DFT results

* clean TiN (100) facet, reaction [C6H13S]* + Mo(CO)6 → [C6H13S]Mo(CO)5* + CO at a full inhibitor layer of hexanethiol (bound by HexSH → C6H13S* + ½ H2; 5.6 per nm²), 1.78 nm² cell, gas at 10 Pa: transition-state theory on optB88-vdW//r2SCAN+rVV10 (remark: not checked against measurements; from a constrained structure, not a true saddle; its electronic state is in doubt; with estimated vibrations) k$_{B}$ T² d ln k/dT for the reaction from the adsorbed state at 250 °C 5.96 eV, log10 of the rate constant from the adsorbed state in s⁻¹ at 250 °C -46.8
* bare Ru(0001), reaction C3H7O* + H2 → iPrOH + H* at a full inhibitor layer of isopropanol (bound by iPrOH → C3H7O* + ½ H2; 3.8 per nm²), 1.57 nm² cell, gas at 10 Pa: transition-state theory on r2SCAN+rVV10 (remark: this method missed its lab check on layers' densities and losses) E$_{a}$,des of the gaseous product at 250 °C (Arrhenius) 0.65 eV, log10 of the product desorption prefactor in s⁻¹ (250 °C) 17.0, log10[k$_{des}$(product) (s⁻¹)] at 250 °C 10.7
* bare tungsten(110), Mo(CO)6 adsorbed on a full inhibitor layer of aniline (bound by aniline → C6H6N* + ½ H2; 2.7 per nm²), 1.48 nm² cell: transition-state theory on r2SCAN+rVV10 (remark: not checked against measurements; with estimated vibrations) Arrhenius E$_{a}$ for molecular desorption at 250 °C 0.51 eV, log10 of the prefactor of molecular desorption in s⁻¹ at 250 °C 16.4, common logarithm of k$_{des}$ in s⁻¹ for the molecularly adsorbed species leaving intact at 150 °C 10.3, common logarithm of k$_{des}$ in s⁻¹ for the molecularly adsorbed species leaving intact at 250 °C 11.5, common logarithm of k$_{des}$ in s⁻¹ for the molecularly adsorbed species leaving intact at 350 °C 12.3
* a-Al$_{2}$O$_{3}$ (7.2 OH/nm²), (cyclopentadienyl)indium adsorbed on a full inhibitor layer of aniline (bound by aniline + OH* → C6H6N* + H2O; 4.5 per nm²), 1.11 nm² cell: r2SCAN+rVV10 (remark: one patch of a glass that a learned potential made; the slab has a lower form) minimum interatomic distance between H of the adsorbed molecule and C of the inhibitor layer 2.69 Å, z-position of the precursor In relative to the top heavy atom of the undisturbed layer 3.7 Å, net Bader charge of the adsorbed molecule 0.01 e
* a-HfO$_{2}$ (6.7 OH/nm²), reaction ZnEt2 → ZnEt* + Et* (ZnEt2 = diethylzinc), 1.19 nm² cell, gas at 10 Pa: transition-state theory on r2SCAN+rVV10 (remark: this method missed its lab check on sticking probabilities; one patch of a glass that a learned potential made; the product can fall back, so it assumes a further step that takes 1 s; with estimated vibrations) base-10 logarithm of the per-site net rate in s⁻¹ at 150 °C, assuming no competing reactions -5.5, base-10 logarithm of the per-site net rate in s⁻¹ at 250 °C, assuming no competing reactions -7.1, base-10 logarithm of the per-site net rate in s⁻¹ at 350 °C, assuming no competing reactions -8.3, base-10 logarithm of the per-site net rate in s⁻¹ at 450 °C, assuming no competing reactions -9.1
* a-Si$_{3}$N$_{4}$ with 4.3 NH$_{2}$/nm² and 4.3 NH/nm², reaction N-H* + Ru(EtCp)2 → N-Ru(EtCp)* + EtCpH (Ru(EtCp)2 = bis(ethylcyclopentadienyl)ruthenium) at a full inhibitor layer of (3-aminopropyl)triethoxysilane (bound by APTES → SiC9H22NO3* + H*; 1.7 per nm²), less one molecule per cell,, 1.16 nm² cell, gas at 10 Pa: transition-state theory on HSE06-D3(BJ)//r2SCAN+rVV10 (remark: not checked against measurements; an unconfirmed saddle; its edge-sharing tetrahedra may be unusually reactive; one patch of a glass that a learned potential made; the slab has a lower form; with estimated vibrations) k$_{B}$ T² d ln k/dT for the reaction from the adsorbed state at 250 °C 2.63 eV, log10 of the rate constant from the adsorbed state in s⁻¹ at 250 °C -12.4, log10(k$_{rev}$/s⁻¹) at 250 °C 10.5, log10 of the reaction probability per surface collision at 250 °C -19.7
* bare Cu(111), reaction [C4H9S]* + Cu(hfac)2 → hfac* + [C4H9S]Cu(hfac)* (Cu(hfac)2 = bis(hexafluoroacetylacetonato)copper) at a full inhibitor layer of butanethiol (bound by BuSH → C4H9S* + ½ H2; 6.1 per nm²), 1.48 nm² cell, gas at 10 Pa: transition-state theory on rev-vdW-DF2//r2SCAN+rVV10 (remark: not checked against measurements; a higher saddle may lie on the way; a surface atom is drawn up, over an unknown barrier; an inhibitor lifts off the surface, over an unknown barrier; from a constrained structure, not a true saddle; includes a rearrangement of the surface; the top may be a constrained point on the way into the layer; with estimated vibrations) k$_{B}$ T² d ln k/dT for the reaction from the adsorbed state at 250 °C 2.32 eV, log10 of the rate constant from the adsorbed state in s⁻¹ at 250 °C -8.3, log₁₀ of the forward reaction rate per surface site (s⁻¹) at 250 °C, back reaction ignored -13.8
* a-SiO$_{2}$ (4.1 OH/nm²), reaction Mo(MeCp)(CO)2(NO) → Mo(MeCp)(CO)(NO)* + CO (Mo(MeCp)(CO)2(NO) = dicarbonyl(methylcyclopentadienyl)(nitrosyl)molybdenum) at a full inhibitor layer of (dimethylamino)trimethylsilane (bound by SiMe3(NMe2) + H* → SiC3H9* + C2H7N; 2.8 per nm²), 1.45 nm² cell, gas at 10 Pa: transition-state theory on HSE06-D3(BJ)//r2SCAN+rVV10 (remark: not checked against measurements; one patch of a glass that a learned potential made; the slab has a lower form; with estimated vibrations) k$_{B}$ T² d ln k/dT for the reaction from the adsorbed state at 250 °C 2.50 eV, log10 of the rate constant from the adsorbed state in s⁻¹ at 250 °C -12.1, log10(k$_{rev}$/s⁻¹) at 250 °C 8.6, log10 of the reaction probability per surface collision at 250 °C -24.8
* AlN(0001), with NH2 on three in four of the top Al atoms and NH3 on the rest, carrying the product of Mo(MeCp)(CO)2(NO) → Mo(MeCp)(CO)(NO)* + CO, reaction Mo(MeCp)(CO)(NO)* + H2 → Mo(MeCp)(CO)(NO)(H2) (which leaves the surface), 1.00 nm² cell: r2SCAN+rVV10 (remark: the polar slab has an unscreened field) partial charge of the reacting N atom at the transition state from Bader analysis -1.54 e, partial charge of the reacting Mo atom at the transition state from Bader analysis 1.45 e
* GaN(0001), with OH on three in four of the top Ga atoms and H2O on the rest, reaction O-H* + MoF6 → O-MoF5* + HF, 1.05 nm² cell, gas at 10 Pa: transition-state theory on r2SCAN+rVV10 (remark: not checked against measurements; the polar slab has an unscreened field; the slab has a lower form) E$_{a}$,des of the gaseous product at 250 °C (Arrhenius) 0.93 eV, log10 of the product desorption prefactor in s⁻¹ (250 °C) 17.2, log10[k$_{des}$(product) (s⁻¹)] at 250 °C 8.2
* H/Si(100)-(2×1) at one H per dimer atom, reaction Si-H* + SnCl4 → Si-SnCl3* + HCl, 1.18 nm² cell, gas at 10 Pa: transition-state theory on ωB97M-V//r2SCAN+rVV10 (remark: r2SCAN+rVV10 missed its lab check on sticking probabilities; an approximate top, which may be no true saddle) base-10 logarithm of the per-site net rate in s⁻¹ at 150 °C, assuming no competing reactions -11.0, base-10 logarithm of the per-site net rate in s⁻¹ at 250 °C, assuming no competing reactions -8.8, base-10 logarithm of the per-site net rate in s⁻¹ at 350 °C, assuming no competing reactions -7.2, base-10 logarithm of the per-site net rate in s⁻¹ at 450 °C, assuming no competing reactions -6.1